Calculations on BaCaPb (Pnma) with r2SCAN shifted to the HSE06 gap yield a refractive index n along [100] at λ = 589 nm of 3.44, a b-axis refractive index at 589 nm of 3.64 and an index of refraction along c at a wavelength of 589 nm of 4.22. With r2SCAN+rVV10 shifted to the HSE06 gap, we obtain for LiAg2RhBr6 (R3) an index of refraction at 589 nm for light polarized perpendicular to the c-axis of 2.59 and an index of refraction along c at a wavelength of 589 nm of 2.52. Calculations on Hg2SeO2F2 (P2/c) with r2SCAN+rVV10 shifted to the HSE06 gap yield a b-axis refractive index at 589 nm of 1.91, a n (λ = 589 nm, E at 17° to c) of 2.00 and a refractive index at 589 nm in a direction 14° from the a axis of 2.35. Calculations on C12H16B2Mg (P2_1/c) with r2SCAN+rVV10 shifted to the HSE06 gap yield a b-axis refractive index at 589 nm of 1.73, a n (λ = 589 nm, E at 16° to c) of 1.76 and a refractive index at 589 nm in a direction 27° from the a axis of 1.88.